Calculated properties

At the transition-state theory on rev-vdW-DF2//r2SCAN+rVV10 level, the ligand transfer F* + Si(CH3)4 → CH3* + SiF(CH3)3, which hands CH3 to a top Hf atom (originally bonded to 5 F and 1 O) on amorphous HfO2 with 6.7 F per nm² (1.19 nm² cell) (remark: r2SCAN+rVV10 missed its lab check on barriers; one patch of a glass that a learned potential made; the surface is metastable, as it has a lower form) shows a log10 of the rate constant (s⁻¹) from the adsorbed state at 150 °C of -11.4, a log10 of the rate constant (s⁻¹) from the adsorbed state at 250 °C of -7.0 and a log10 of the rate constant (s⁻¹) from the adsorbed state at 350 °C of -4.0.
At the RPBE//rev-vdW-DF2 level, the dissociation of adsorbed CH₃N(C)CH₂CH(CH₃)O into adsorbed CH₃N(C)CH₂CH(CH₂)O and H on Ni(111) (remark: not checked against measurements) shows a reaction energy with each species adsorbed separately of 0.82 eV.
At the r2SCAN-D4//PBE0-D3(BJ) level, the gas-phase reaction ZnH2 → Zn + H2 (remark: not checked against measurements) shows a ΔH‡ (298 K), one step of 303.7 kJ mol⁻¹.
At the PBEsol level, the band of the bend of OH bonded to Si (the lower in wavenumber of 2 such; one mode per cell) at the reacting site after the step O-SiH3* + H2O → O-SiH2(OH)* + H2 (earlier: SiH3(NiPr2) binds at O-H and loses NiPr2 as HNiPr2) on (101)-oriented alpha-cristobalite SiO₂ with 4.9 Q3 Si-OH surface sites per nm² (1.6 nm² cell) (remark: such values missed their lab check in r2SCAN+rVV10; the product may have lower forms) shows a harmonic vibrational wavenumber ν̃ of 1040 cm^-1.
At the optB88-vdW//rev-vdW-DF2 level, the dissociation of adsorbed Ir(CH₂CHCH₂) into adsorbed Ir(CH₂CCH₂) and H on Ir(211) (remark: this method puts whole depositions too far uphill) shows a reaction energy with each species adsorbed separately of -0.09 eV.
According to r2SCAN+rVV10 on rescaled r2SCAN geometries, B at a vacancy trap on the Rh sublattice of cubic AlRh (Pm3̄m) (remark: not checked against measurements) has a log₁₀ c_v for 50% B trapping at 100 °C (c_v in vacancies per host atom) of -22.6, a log₁₀ c_v for 50% B trapping at 400 °C (c_v in vacancies per host atom) of -13.0 and a log₁₀ c_v for 50% B trapping at 800 °C (c_v in vacancies per host atom) of -8.6.
At the transition-state theory on rev-vdW-DF2//r2SCAN+rVV10 level, RuO4 adsorbed on a full inhibitor layer of butanoic acid (bound by nPrCOOH + NH2* → C4H7O2* + NH3; 4.3 per nm²) on a-Si₃N₄ slab terminated by NH₂ (4.3 nm⁻²) and NH (4.3 nm⁻²) (1.16 nm² cell) (remark: not checked against measurements; one patch of a glass that a learned potential made; the slab has a lower form; with estimated vibrations) shows a k_B T² d ln k_des/dT for molecular desorption at 250 °C of 0.34 eV, a log10 of the first-order rate constant for molecular desorption in s⁻¹ at 150 °C of 11.4, a log10 of the first-order rate constant for molecular desorption in s⁻¹ at 250 °C of 12.2 and a log10 of the first-order rate constant for molecular desorption in s⁻¹ at 350 °C of 12.7.
According to r2SCAN, the Σ17 (410)/[001] symmetric tilt GB in a bcc W bicrystal (remark: not checked against measurements) has a work of separation of 5.63 J/m^2.
According to harmonic transition-state theory on rev-vdW-DF2, Al–F bond scission of AlF* to Al* + F* over Mo(111) (remark: this method missed its lab check on barriers) has a log10(k_f/s⁻¹) at 200 °C of 8.7, a log10(k_f/s⁻¹) at 300 °C of 9.4, a log10(k_f/s⁻¹) at 400 °C of 9.9, a log10 of the reverse rate coefficient in s⁻¹ per surface site at 300 °C, for unit coverages of the reacting species of 10.7 and a log10 of the reactive sticking probability at 300 °C of 0.0.
At the PBEsol level, polar orthorhombic ZrO₂ (space group Pca2_1) with 6.25% of the cations replaced by Y and 6.25% by Ta ((001) film at -2% biaxial strain, one quasi-random Zr28Y2Ta2O64 cell, uniform polarization reversal with the polar and spacer layers swapping roles) (remark: not checked against measurements) shows a ΔE_sw (switching barrier) of 37.7 meV per formula unit, a relative energy of the reversed state (initial state = 0, dopants not redistributed) of -1.8 meV per formula unit and a half the switched polarization along c of 60.2 μC cm⁻².
At the ωB97X-D3(BJ) level, gaseous Ru(CO)2(PH3)⁻ (doublet, anion of: dicarbonyl(phosphine)ruthenium) shows a r(Ru-C) (center to ligand) of 1.863 Å, a distance between Ru and P of 2.194 Å, an angle C-Ru-C of 128 ° and a C–Ru–P angle of 94 °.
At the ωB97M-V/SMD//B3LYP-D4 level, the silicon nitride wet-etch step in which aqueous H₃O⁺ breaks the Si-N bond of the model cluster Si(NH₂)F₂-N(SiH₃)₂ by acid hydrolysis (3 further explicit waters, etchant at 1 mol/L, associative path) (remark: this method missed its lab check) shows a G(reactant complex) − G(separated reactants) at 25 °C of 29.9 kJ mol⁻¹, a Gibbs free energy of the first transition state (Si-O bond formation) relative to the separated reactants at 25 °C of 35.9 kJ mol⁻¹, a free-energy difference at 25 °C (first intermediate, an adduct, minus separated reactants) of -1.1 kJ mol⁻¹, a Gibbs free energy of the second intermediate (adduct) relative to the separated reactants at 25 °C of -1.7 kJ mol⁻¹, a free energy of the H-transfer transition state TS3 relative to the isolated reactants at 25 °C of 18.9 kJ mol⁻¹ and a free energy of adduct intermediate IM3 with respect to the isolated reactants at 25 °C of -8.9 kJ mol⁻¹.
At the transition-state theory on HSE06-D3(BJ)//r2SCAN+rVV10 level, the reaction N-H* + SiMe2(NMe2)2 → N-SiMe2(NMe2)* + HNMe2 (SiMe2(NMe2)2 = bis(dimethylamino)dimethylsilane) on AlN(0001) with three NH₂ and one NH₃ per four surface Al atoms (1.00 nm² cell, gas at 10 Pa) (remark: r2SCAN+rVV10 missed its lab check on sticking probabilities; includes a surface proton's move; the polar slab has an unscreened field) shows a log10(net TOF / s⁻¹) at 150 °C, without competing reactions of -29.7, a log10(net TOF / s⁻¹) at 250 °C, without competing reactions of -25.0, a log10(net TOF / s⁻¹) at 350 °C, without competing reactions of -21.7 and a log10(net TOF / s⁻¹) at 450 °C, without competing reactions of -19.3.
At the r2SCAN + T-matrix and Boltzmann transport level, a S(As) center in cubic BAs (charge +1, no free-carrier scattering, 1e20 defects/cm³, 300 K, relaxation-time approximation) (remark: this method missed its lab check on dopants that give free carriers) shows an upper cutoff frequency for 50% of the cumulative phonon thermal conductivity of 3.9 THz and a phonon MFP at 50% thermal conductivity accumulation of 370 nm.
According to rev-vdW-DF2, O on Se's site in free-standing monolayer 1T-PtSe2 has a stable defect charge q (E_F = midgap) of 0.00 e.
According to RPBE on r2SCAN geometries, Co diffusing by the vacancy mechanism in orthorhombic NiSi (Pnma) (on Si's site, paired with a vacancy of Si, axes b < a < c) (remark: not checked against measurements; an upper bound; activation energies built on it missed their lab check) has an E_m along [010] of 0.76 eV, an upper-bound activation energy for migration in three dimensions of 1.40 eV and an energy of the highest solute–vacancy exchange transition state above the lowest-energy solute–vacancy pair of 0.33 eV.